DFT results

NiCl2* → NiCl* + Cl* on δ-Ni2Si(100) (b < a < c), Ni-terminated, 9.6 O nm⁻² precoverage, 1.05 nm² cell by harmonic transition-state theory on r²SCAN+rVV10//rev-vdW-DF2 (remark: the same calculation in rev-vdW-DF2 missed its lab check on clean surfaces' barriers; the surface itself rearranges; an adsorbed state may be short-lived; it may split as it lands; the layer has a lower arrangement that the search missed; the barrier may be too high, as the path starts above the reactants' lowest state; the layer rearranges into a higher form than its reference, and a lower one may exist; may include a further rebuilding of the surface; the saddle is mainly another motion than the bond's breaking) → lg(k_fwd/s⁻¹) at 200 °C 9.2, lg(k_fwd/s⁻¹) at 300 °C 9.7, lg(k_fwd/s⁻¹) at 400 °C 10.1